Q: What does harmonic transition-state theory on rev-vdW-DF2 give for the Co(CH3)Cl* fragmentation step giving CoCl* + CH3* on a CoAl(110) slab with an Al/Co mixed termination (remark: this method missed its lab check on barriers; the program warned about an electronic state)?
A: The log10 of the reverse rate coefficient in s⁻¹ per surface site at 300 °C, for unit coverages of the reacting species is 7.3.

Q: What does harmonic transition-state theory on RPBE//rev-vdW-DF2 give for TiI4* + H* → TiI3* + HI* on TiN(100) (N/Ti termination) (remark: a lower path, on which other bonds change too, may exist; DFT didn't follow the whole path)?
A: The log10 of the reverse rate coefficient in s⁻¹ per surface site at 300 °C, for unit coverages of the reacting species is 9.4.

Task: estimate the harmonic transition-state theory on rev-vdW-DF2 result for the reaction Mo((CH3)3CN)2(N(CH3)2)2(NH)* + H* → Mo((CH3)3CN)2(N(CH3)2)(NH)* + HN(CH3)2* on Mo/N-terminated β-Mo2N(001) (remark: this method missed its lab check on barriers; the program warned about an electronic state).
Answer: log10 of the reverse rate coefficient in s⁻¹ per surface site at 300 °C, for unit coverages of the reacting species -13.9

Q: What does harmonic transition-state theory on optB88-vdW//rev-vdW-DF2 give for the reaction MoO2I2* + Al* → MoO2I* + AlI* on Mo(110) (remark: the same calculation in rev-vdW-DF2 missed its lab check on barriers; a bond is so stretched that an adsorbate may be little more than its pieces)?
A: The log10 of the reverse rate coefficient in s⁻¹ per surface site at 300 °C, for unit coverages of the reacting species is 7.0.

Q: What does harmonic transition-state theory on optB88-vdW//rev-vdW-DF2 give for surface decomposition of AlH(CH3)2Br* to Al(CH3)2Br* + H* on the Al termination of Al3Ti(110) (remark: the same calculation in rev-vdW-DF2 missed its lab check on barriers; an adsorbate has partly split)?
A: The log10 of the reverse rate coefficient in s⁻¹ per surface site at 300 °C, for unit coverages of the reacting species is 12.5.

Task: estimate the harmonic transition-state theory on rev-vdW-DF2 result for the reaction CH2CHCCH* → CH2CHCC* + H* on Si-terminated PtSi(011) (axes b < a < c) (remark: this method missed its lab check on barriers; the surface itself rearranges).
Answer: log10 of the reverse rate coefficient in s⁻¹ per surface site at 300 °C, for unit coverages of the reacting species 2.7

Q: What does harmonic transition-state theory on RPBE//rev-vdW-DF2 give for the reaction Rh(CH3CH(CH2)CH3)F5* → Rh(CH3C(CH2)CH3)F5* + H* on Al/Rh-terminated RhAl(110) (remark: only an estimate, as no saddle converged; a reactant or product has no intact minimum)?
A: The log10 of the reverse rate coefficient in s⁻¹ per surface site at 300 °C, for unit coverages of the reacting species is 0.1.

Task: estimate the harmonic transition-state theory on r²SCAN+rVV10//rev-vdW-DF2 result for surface decomposition of MoOCl4* to MoOCl3* + Cl* on the Si termination of Mo5Si3(110) (remark: the same calculation in rev-vdW-DF2 missed its lab check on barriers; a bond is so stretched that an adsorbate may be little more than its pieces; it probably has a faster way to split).
Answer: log10 of the reverse rate coefficient in s⁻¹ per surface site at 300 °C, for unit coverages of the reacting species 0.8

Q: What does harmonic transition-state theory on RPBE//rev-vdW-DF2 give for the F-transfer step from adsorbed SiH2F2 to the Ru(0001) surface, SiH2F2* → SiH2F* + F* (remark: the path may rise further; it probably has a faster way to split; only an estimate, as no saddle converged; a reactant or product has no intact minimum)?
A: The log10 of the reverse rate coefficient in s⁻¹ per surface site at 300 °C, for unit coverages of the reacting species is 4.7.

Q: What does harmonic transition-state theory on RPBE//rev-vdW-DF2 give for the reaction H2O* + O* → 2 OH* on Si-terminated MnP-type RhSi(011) (axes b < a < c) (remark: the barrier may be too low, as DFT didn't follow the whole path)?
A: The log10 of the reverse rate coefficient in s⁻¹ per surface site at 300 °C, for unit coverages of the reacting species is -5.1.

Q: What does harmonic transition-state theory on rev-vdW-DF2 give for the reaction SiH4* + Cl* → SiH3* + HCl* on Si-terminated C54-TiSi2(111) precovered with 10.3 Cl per nm² (1.36 nm² cell) (remark: this method missed its lab check on clean surfaces' barriers; the surface itself rearranges; the layer rearranges into a lower form than its reference; an adsorbed state may be short-lived; the layer has a lower arrangement that the search missed; the layer rearranges into a higher form than its reference, and a lower one may exist; may include a further rebuilding of the surface; a lower path may have been missed; only an estimate, as no saddle converged)?
A: The log10 of the reverse rate coefficient in s⁻¹ per surface site at 300 °C, for unit coverages of the reacting species is -1.3.

Task: estimate the harmonic transition-state theory on RPBE//rev-vdW-DF2 result for the O-transfer step from adsorbed N2O to the Ir(111) surface, N2O* → N2* + O*.
Answer: log10 of the reverse rate coefficient in s⁻¹ per surface site at 300 °C, for unit coverages of the reacting species -7.9 and log10 of the probability of reaction per surface impingement from the gas at 300 °C -5.7

Task: estimate the harmonic transition-state theory on rev-vdW-DF2 result for breakdown of Rh(CO)4* into Rh(CO)3* and CO* on an Rh(111) surface carrying a preadsorbed O layer of 4.0 atoms per nm² (lateral cell area: 1.01 nm²) (remark: this method missed its lab check on clean surfaces' barriers; the layer rearranges into a higher form than its reference, and a lower one may exist; the search may have missed a lower arrangement of the layer).
Answer: log10 of the reverse rate coefficient in s⁻¹ per surface site at 300 °C, for unit coverages of the reacting species 7.5

Q: What does harmonic transition-state theory on RPBE//rev-vdW-DF2 give for the reaction SiClF* → SiF* + Cl* on Si-terminated tetragonal WSi2(112) (remark: the surface itself rearranges)?
A: The log10 of the reverse rate coefficient in s⁻¹ per surface site at 300 °C, for unit coverages of the reacting species is 7.3.

Task: estimate the harmonic transition-state theory on RPBE//rev-vdW-DF2 result for the reaction Ti(N(CH3)2)3(Cp)* → Ti(N(CH3)2)3* + (Cp)* on Si-terminated TiSi(210) (axes b < c < a).
Answer: log10 of the reverse rate coefficient in s⁻¹ per surface site at 300 °C, for unit coverages of the reacting species -4.5 and log10 of the probability of reaction per surface impingement from the gas at 300 °C -22.5

Task: estimate the harmonic transition-state theory on RPBE//rev-vdW-DF2 result for the formation of CH3* and O* from adsorbed CH3O on (010)-oriented ScSi with Sc/Si surface termination (Miller indices for c < a < b) (remark: the program warned about an electronic state).
Answer: log10 of the reverse rate coefficient in s⁻¹ per surface site at 300 °C, for unit coverages of the reacting species -7.5

Q: What does harmonic transition-state theory on optB88-vdW//rev-vdW-DF2 give for the bond-breaking step that turns adsorbed SiFI2 into adsorbed SiI2 plus fluorine adatom on Ni/Si-terminated NiSi(111) (remark: the same calculation in rev-vdW-DF2 missed its lab check on barriers; the surface itself rearranges; a bond is so stretched that an adsorbate may be little more than its pieces; no saddle was found on the path)?
A: The log10 of the reverse rate coefficient in s⁻¹ per surface site at 300 °C, for unit coverages of the reacting species is 4.2.

Q: What does harmonic transition-state theory on optB88-vdW//rev-vdW-DF2 give for the surface reaction CuCl* + B* = Cu* + BCl* on the (111) facet of Cu (remark: the same calculation in rev-vdW-DF2 missed its lab check on barriers; the saddle is only one stage's, and another may be higher; DFT didn't follow the whole path)?
A: The log10 of the reverse rate coefficient in s⁻¹ per surface site at 300 °C, for unit coverages of the reacting species is 4.1.

Task: estimate the harmonic transition-state theory on RPBE//rev-vdW-DF2 result for bond cleavage in SiH3SiHSiH3* yielding SiH3SiH* and SiH3* on a hexagonal MoSi2(10-11) surface terminated by Si atoms (remark: the surface itself rearranges; a lower path, on which other bonds change too, may exist; the barrier may be far too high, as the path may not begin at the reactant's lowest pose).
Answer: log10 of the reverse rate coefficient in s⁻¹ per surface site at 300 °C, for unit coverages of the reacting species 4.8

Task: estimate the harmonic transition-state theory on rev-vdW-DF2 result for the bond-breaking step that turns adsorbed Al(CH3)3Cl into adsorbed Al(CH3)3 plus chlorine adatom on Al/Ir-terminated IrAl(110) (remark: this method missed its lab check on barriers; a bond is so stretched that an adsorbate may be little more than its pieces; further bonds break past the saddle).
Answer: log10 of the reverse rate coefficient in s⁻¹ per surface site at 300 °C, for unit coverages of the reacting species 5.5

Q: What does harmonic transition-state theory on RPBE//rev-vdW-DF2 give for the reaction CHC* → CH* + C* on Al/Sc-terminated Al3Sc(111) precovered with 13.8 N per nm² (lateral cell area: 1.16 nm²) (remark: the surface itself rearranges; the layer rearranges into a higher form than its reference, and a lower one may exist; an adsorbed state may be short-lived; an adsorbed atom has sunk below the surface; the layer has a lower arrangement that the search missed; the barrier may be too high, as the path starts above the reactants' lowest state; counts from the reactant's rearranged layer; the top may be too high, as its layer is in a higher form than the reactant's; the layer is metastable)?
A: The log10 of the reverse rate coefficient in s⁻¹ per surface site at 300 °C, for unit coverages of the reacting species is -8.7.

Q: What does harmonic transition-state theory on optB88-vdW//rev-vdW-DF2 give for the reaction Al(CH3)(Cp)* → Al(Cp)* + CH3* on Al-terminated θ-CuAl2(001) (remark: the same calculation in rev-vdW-DF2 missed its lab check on barriers; the barrier may be far too high, as the path may not begin at the reactant's lowest pose; the path may not begin at the reactant's pose)?
A: The log10 of the reverse rate coefficient in s⁻¹ per surface site at 300 °C, for unit coverages of the reacting species is 7.9.

Task: estimate the harmonic transition-state theory on optB88-vdW//rev-vdW-DF2 result for the surface reaction HI(ads) → H(ads) + I(ads) on Hf/N-terminated HfN(100) (remark: the same calculation in rev-vdW-DF2 missed its lab check on barriers; the program warned about an electronic state; probably too high; no saddle, as the path falls straight to the products; a reactant or product has no intact minimum).
Answer: log10 of the reverse rate coefficient in s⁻¹ per surface site at 300 °C, for unit coverages of the reacting species -7.7

Q: What does harmonic transition-state theory on RPBE//rev-vdW-DF2 give for the elementary step CCCC_ad → 2 C2_ad on Al-terminated Al3Ta(110) (remark: a lower minimum than the products' lies just after the saddle)?
A: The log10 of the reverse rate coefficient in s⁻¹ per surface site at 300 °C, for unit coverages of the reacting species is 6.6.

Task: estimate the harmonic transition-state theory on RPBE//rev-vdW-DF2 result for *SiF3CH3 → *CH3 + *SiF3 on the Si-terminated (111) facet of NiSi2.
Answer: log10 of the reverse rate coefficient in s⁻¹ per surface site at 300 °C, for unit coverages of the reacting species -8.5 and log10 of the probability of reaction per surface impingement from the gas at 300 °C -23.3

Task: estimate the harmonic transition-state theory on optB88-vdW//rev-vdW-DF2 result for the reaction Ni(tmeda)(C2H4)Cl* → Ni(tmeda)Cl* + C2H4* on Al/Ni-terminated NiAl(110) (tmeda: tetramethylethylenediamine) (remark: the same calculation in rev-vdW-DF2 missed its lab check on barriers; only an estimate, as no saddle converged).
Answer: log10 of the reverse rate coefficient in s⁻¹ per surface site at 300 °C, for unit coverages of the reacting species 10.6

Task: estimate the harmonic transition-state theory on rev-vdW-DF2 result for the reaction SiI2OCH3* → SiIOCH3* + I* on Si-terminated NbSi2(10-12) (remark: this method missed its lab check on barriers; the surface itself rearranges).
Answer: log10 of the reverse rate coefficient in s⁻¹ per surface site at 300 °C, for unit coverages of the reacting species 8.3

Q: What does harmonic transition-state theory on r²SCAN+rVV10//rev-vdW-DF2 give for the Cl-transfer step from adsorbed Al(CH3)2Cl to the Ni(111) surface, Al(CH3)2Cl* → Al(CH3)2* + Cl* (remark: the same calculation in rev-vdW-DF2 missed its lab check on barriers; the path may not begin at the reactant's pose; it probably has a faster way to split)?
A: The log10 of the reverse rate coefficient in s⁻¹ per surface site at 300 °C, for unit coverages of the reacting species is 11.1 and the log10 of the probability of reaction per surface impingement from the gas at 300 °C is 0.0.

Task: estimate the harmonic transition-state theory on optB88-vdW//rev-vdW-DF2 result for the reaction SiH3CH2CHCH2* → SiH2CH2CHCH2* + H* on Si-terminated IrSi(011) (axes b < a < c) (remark: the same calculation in rev-vdW-DF2 missed its lab check on barriers; it probably has a faster way to split).
Answer: log10 of the reverse rate coefficient in s⁻¹ per surface site at 300 °C, for unit coverages of the reacting species -1.3 and log10 of the probability of reaction per surface impingement from the gas at 300 °C -0.3

Task: estimate the harmonic transition-state theory on RPBE//rev-vdW-DF2 result for the elementary step Si2Cl6_ad → 2 SiCl3_ad on Si-terminated TaSi2(10-12) (remark: a lower path, on which other bonds change too, may exist; DFT didn't follow the whole path).
Answer: log10 of the reverse rate coefficient in s⁻¹ per surface site at 300 °C, for unit coverages of the reacting species -5.1 and log10 of the probability of reaction per surface impingement from the gas at 300 °C -19.4

Q: What does harmonic transition-state theory on optB88-vdW//rev-vdW-DF2 give for Al(C2H5)(CH3)* decomposition to Al(CH3)* + C2H5* on an Al-terminated γ-TiAl(110) slab (remark: the same calculation in rev-vdW-DF2 missed its lab check on barriers; no saddle, as the path falls straight to the products; a reactant or product has no intact minimum)?
A: The log10 of the reverse rate coefficient in s⁻¹ per surface site at 300 °C, for unit coverages of the reacting species is 10.7.

Q: What does harmonic transition-state theory on RPBE//rev-vdW-DF2 give for cyclo[CH(CH2CH3)CH2CH2CH2CH2]* → cyclo[C(CH2CH3)CH2CH2CH2CH2]* + H* on CsCl-type RuSi(110) with mixed Ru/Si termination?
A: The log10 of the reverse rate coefficient in s⁻¹ per surface site at 300 °C, for unit coverages of the reacting species is 5.8 and the log10 of the probability of reaction per surface impingement from the gas at 300 °C is -23.7.